First-principles data

| compound | space group | system | functional | remark | result |
|---|---|---|---|---|---|
| (2×2)-O/Ru(0001) (0.25 ML, hcp hollow) | - | N atom (bonded to N and O) of intact adsorbed N2O, θ = 0.99 nm⁻² | PBEsol ΔSCF on r2SCAN+rVV10 geometries | not checked against measurements; at best metastable, as a reacted form is lower | core-level N 1s binding-energy shift (relative to N bonded to N and O in gaseous N2O, after adding the adsorbate-free surface's work function) -4.40 eV |
| InGaZnO4 (amorphous, bare surface) | - | N atom (in C6H16NSi; bonded to 2 C and Si, and to Ga of the surface) of reacted SiH3(NiPr2) (split into C6H16NSi (on Ga and O) and H (on Zn)), θ = 0.86 nm⁻² | HSE06 ΔSCF on r2SCAN+rVV10 geometries | not checked against measurements; one small patch, and a learned potential made the glass; other products may be lower | core-level N 1s binding-energy shift (relative to N bonded to 2 C and Si in gaseous SiH3(NiPr2)) 2.14 eV |
| uncovered (111) face of rhodium | - | N atom (in N2; bonded to N) of reacted N2O (split into N2 (on Rh) and O (on Rh)), θ = 1.01 nm⁻² | PBEsol ΔSCF on r2SCAN+rVV10 geometries | not checked against measurements; other products may be lower | core-level N 1s binding-energy shift (relative to N bonded to N and O in gaseous N2O, after adding the adsorbate-free surface's work function) -8.17 eV |
| hydroxyl-covered monoclinic HfO2(-111) with OH densities of 2.3 nm⁻² (terminal) and 2.3 nm⁻² (bridging) | - | N atom (in C4H13HfN2; bonded to 2 C and Hf, and to Hf of the surface) of the adsorbed product of the step O-Hf(NMe2)3* → O-HfH(NMe2)2* + MeN=CH2 (earlier: Hf(NMe2)4 binds at O-H and loses NMe2 as HNMe2), θ = 0.76 nm⁻² | PBEsol ΔSCF on r2SCAN+rVV10 geometries | not checked against measurements; the product may have lower forms | core-level N 1s binding-energy shift (relative to N bonded to 2 C and Hf in gaseous Hf(NMe2)4) 0.12 eV |
| clean α-Al2O3(0001) | - | N atom (bonded to C and W, and to Al of the surface) of intact adsorbed W(NtBu)2(NMe2)2, θ = 0.73 nm⁻² | r2SCAN ΔSCF on r2SCAN+rVV10 geometries | not checked against measurements | core-level N 1s binding-energy shift (relative to N bonded to C and W in gaseous W(NtBu)2(NMe2)2) 0.77 eV; initial-state part of the N 1s shift (relative to N bonded to C and W in gaseous W(NtBu)2(NMe2)2) 1.61 eV; final-state (screening) part of the N 1s shift (relative to N bonded to C and W in gaseous W(NtBu)2(NMe2)2) -0.84 eV |
| hydroxyl-covered monoclinic ZrO2(-111) with a bridging OH density of 4.5 × 10¹⁴ cm⁻² | - | N atom (in C6H4N3; bonded to N and C, and to Zr of the surface) of reacted benzotriazole (split into C6H4N3 (on Zr) and H (on O)), θ = 0.75 nm⁻² | r2SCAN ΔSCF on r2SCAN+rVV10 geometries | not checked against measurements; other products may be lower | core-level N 1s binding-energy shift (relative to N bonded to N and C in gaseous benzotriazole) -1.06 eV; initial-state part of the N 1s shift (relative to N bonded to N and C in gaseous benzotriazole) 0.58 eV; final-state (screening) part of the N 1s shift (relative to N bonded to N and C in gaseous benzotriazole) -1.64 eV |
| SiO2 layer on the (1-100) surface of GaN | - | N atom (bonded to 4 Ga at 1.92 to 1.95 Å; 1.7 Å into the GaN from the interface) in a stack | HSE06 ΔSCF | atoms' shifts narrowly missed their lab check; one small model of the interface | core-level N 1s binding-energy shift (relative to the mean line inside the GaN) 0.00 eV |
| diamond (C) | - | pair made of a substitutional aluminum dopant and a substitutional nitrogen dopant, charge 0, atom: N with 3 C at 1.51 Å and 1 Al at 1.76 Å, part of the defect | HSE06 ΔSCF on r2SCAN geometries | such values missed their lab check | core-level N 1s binding-energy shift (relative to N on C's site at charge +1) -2.41 eV |
| Ir(111) with a quarter monolayer of O adsorbed at fcc hollows in a (2×2) pattern | - | N atom (bonded to 2 C and Hf; one of 2 alike) of intact adsorbed Hf(NMe2)4, θ = 0.98 nm⁻² | r2SCAN ΔSCF on r2SCAN+rVV10 geometries | not checked against measurements | core-level N 1s binding-energy shift (relative to N bonded to 2 C and Hf in gaseous Hf(NMe2)4, after adding the adsorbate-free surface's work function) 0.14 eV; initial-state part of the N 1s shift (relative to N bonded to 2 C and Hf in gaseous Hf(NMe2)4, after adding the adsorbate-free surface's work function) 1.72 eV; final-state (screening) part of the N 1s shift (relative to N bonded to 2 C and Hf in gaseous Hf(NMe2)4, after adding the adsorbate-free surface's work function) -1.58 eV |
| hydroxylated w-ZnO(0001) with a bridging OH coverage of 5.6 nm⁻² | - | N atom (in C6H18HfN3; bonded to 2 C and Hf) of the adsorbed product of the step O-H* + Hf(NMe2)4 → O-Hf(NMe2)3* + HNMe2, θ = 0.92 nm⁻² | r2SCAN ΔSCF on r2SCAN+rVV10 geometries | not checked against measurements; the slab has an unscreened polarization field; the product may have lower forms | core-level N 1s binding-energy shift (relative to N bonded to 2 C and Hf in gaseous Hf(NMe2)4) -1.87 eV; initial-state part of the N 1s shift (relative to N bonded to 2 C and Hf in gaseous Hf(NMe2)4) -1.00 eV; final-state (screening) part of the N 1s shift (relative to N bonded to 2 C and Hf in gaseous Hf(NMe2)4) -0.87 eV |
| h-BN | P63/mmc | vacant nitrogen site, at the measured lattice, charge -1, atom: N with 3 B at 1.43 to 1.48 Å, 2.5 Å from the defect | HSE06 ΔSCF on r2SCAN geometries | such values missed their lab check | core-level N 1s binding-energy shift (relative to the perfect crystal) -1.33 eV |
| β-Si3N4 | - | pair made of oxygen replacing nitrogen and a silicon-on-nitrogen antisite defect, charge 0, on the N site with 3 Si at 1.73 to 1.74 Å, atom: N with 3 Si at 1.72 to 1.75 Å, 2.8 Å from the defect | PBEsol ΔSCF on r2SCAN geometries | such values missed their lab check | core-level N 1s binding-energy shift (relative to the same site in the perfect crystal) 0.29 eV; core-level N 1s binding-energy shift (relative to the mean over N's sites in the perfect crystal) 0.38 eV |
| silanol-terminated SiO2 (α-cristobalite, (101) face) with 4.9 single ≡Si–OH sites per nm² | - | N atom (in C9H17HfN2O3; bonded to 2 C and Hf; accepting an H bond from O; one of 2 alike) of the adsorbed product of the step O-Hf(C5H5)(NMe2)2* + O3 → O-Hf(NMe2)2(C5H5O3)* (earlier: HfCp(NMe2)3 binds at O-H and loses NMe2 as HNMe2), θ = 0.61 nm⁻² | r2SCAN ΔSCF on r2SCAN+rVV10 geometries | not checked against measurements; the product may have lower forms | core-level N 1s binding-energy shift (relative to N bonded to 2 C and Hf in gaseous HfCp(NMe2)3) 0.50 eV; initial-state part of the N 1s shift (relative to N bonded to 2 C and Hf in gaseous HfCp(NMe2)3) 1.01 eV; final-state (screening) part of the N 1s shift (relative to N bonded to 2 C and Hf in gaseous HfCp(NMe2)3) -0.51 eV |
| uncovered (111) face of copper | - | N atom (bonded to H, N and C, and to Cu of the surface) of intact adsorbed MeNHNH2, θ = 1.14 nm⁻² | RPBE ΔSCF on r2SCAN+rVV10 geometries | not checked against measurements | core-level N 1s binding-energy shift (relative to N bonded to H, N and C in gaseous MeNHNH2, after adding the adsorbate-free surface's work function) -0.15 eV |
| In2O3(111) (bixbyite, clean surface) | - | N atom (in C2H6N; bonded to 2 C, and to 2 In of the surface) of the adsorbed product of the step SiMe3(NMe2) → SiMe3* + NMe2*, θ = 0.56 nm⁻² | PBEsol ΔSCF on r2SCAN+rVV10 geometries | not checked against measurements; the product may have lower forms | core-level N 1s binding-energy shift (relative to N bonded to 2 C and Si in gaseous SiMe3(NMe2)) -0.77 eV |
| wurtzite GaN | P63mc | As on N's site next to a vacancy of N, charge -1, atom: N with 4 Ga at 1.89 to 2.00 Å, 3.4 Å from the defect | HSE06 ΔSCF on r2SCAN geometries | such values missed their lab check | core-level N 1s binding-energy shift (relative to the perfect crystal) -0.88 eV |